DFT results

formula & space group & method & result & measured \\
\hline
chalcopyrite ZnGeAs2 & I-42d & hybrid DFT (HSE06) & Debye temperature (Θ_D) 335 K & Debye temperature 263 K (from elastic constants) \\
Mg3Al2Si3O12 & Ia-3d & AM05 & K_0 161 GPa & bulk modulus 173 GPa (pyrope garnet, adiabatic) \\